First-principles data

crystal & case & functional & remark & result \\
\hline
AlH(CH$_3$)$_2$* → AlH(CH$_3$)* + CH$_3$* step on the Al-terminated (110) facet of γ-TiAl & - & RPBE//rev-vdW-DF2 & this method puts whole depositions too far uphill & ΔE$_{rxn}$ (species adsorbed separately) -0.15 eV \\
threefold-coordinated Si atom bonded to two Si and one O, close to the HfO$_2$/Si(001) interface & 0.6 Å into the Si from interface 2, the lower (001) face of Si against HfO2, total charge 0, reaction: Si-H → H in one of that atom's back bonds & HSE06 & one path at one site in one model; this method missed its lab check & E$_a$,fwd 2.09 eV; energy of the transition state relative to the final state 0.11 eV; reaction energy 1.98 eV \\